Simulation summary

A Hf dopant on a La site in rhombohedral NiRu3La2 (R-3m, no. 166) (sublattice concentration 1/8) was studied in BEEF-vdW (remark: doubtful: it includes the strain energy of another functional's geometry), where its substitutional energy equals 0.08 eV.
As substituting for N (next to 3 Ca, 2 Hf and 1 Zr) in Ca3HfZr2N6 (C2/m) (1 in 18) was studied in PET-OMat-S (machine-learned potential), where its substitutional energy equals 3.40 eV.
Pt substituting for Zn in ZnTe (P6422) (1 in 12) was studied in DFT (r2SCAN) (remark: doubtful), where its substitutional energy equals 1.29 eV.
Within hybrid DFT (HSE06), a Li dopant on a Sn site in hexagonal SnMn3 (sublattice concentration 1/6) (remark: doubtful: it includes the strain energy of another functional's geometry) is found to have a substitutional energy of 2.34 eV.